First-principles data

Task: estimate the r2SCAN result for tetragonal In2S3.
Answer: distance to the next valence band 0.00 eV

Task: estimate the r2SCAN+rVV10 result for monoclinic Ba2Sr3Sb4 [P21/c, no. 14].
Answer: distance to the next valence band 0.00 eV

Task: estimate the r2SCAN+rVV10 result for Sr4Te2SeS [P2/m].
Answer: distance to the next valence band 0.00 eV

Q: What does r2SCAN give for tetragonal YCuOS [P4/nmm, no. 129]?
A: The distance to the next valence band is 0.00 eV.

Task: estimate the r2SCAN result for orthorhombic Ce(AsO4)F [Pnma, no. 62].
Answer: distance to the next valence band 0.10 eV

Task: estimate the r2SCAN+rVV10 result for monoclinic KBaCuBr4 [P21/m, no. 11].
Answer: distance to the next valence band 0.01 eV

Q: What does r2SCAN give for monoclinic Li6AtBr5 [C2/m, no. 12]?
A: The distance to the next valence band is 0.15 eV.

Task: estimate the r2SCAN result for monoclinic Ag2Zr(BO3)2 [C2/m, no. 12].
Answer: distance to the next valence band 0.07 eV

Q: What does r2SCAN give for rhombohedral Cs2Zr(IO3)6 [R-3, no. 148]?
A: The distance to the next valence band is 0.16 eV.

Q: What does r2SCAN give for Na4MoO2N2 [P-1]?
A: The distance to the next valence band is 0.00 eV.

Task: estimate the r2SCAN+rVV10 result for triclinic C13H8Br2INO [P-1, no. 2].
Answer: distance to the next valence band 0.01 eV

Task: estimate the r2SCAN result for hexagonal Ca7H12I2 [P-6, no. 174].
Answer: distance to the next valence band 0.03 eV

Q: What does r2SCAN give for Zn4V2O9 [P21]?
A: The distance to the next valence band is 0.00 eV.

Q: What does r2SCAN give for trigonal BaCaAg2P2 [P-3m1, no. 164]?
A: The distance to the next valence band is 0.00 eV.

Task: estimate the r2SCAN+rVV10 result for tetragonal Fr2ScBr5 [P4/mmm, no. 123].
Answer: distance to the next valence band 0.16 eV

Q: What does r2SCAN+rVV10 give for triclinic C10H8ClN3O2Zn [P-1, no. 2]?
A: The distance to the next valence band is 0.18 eV.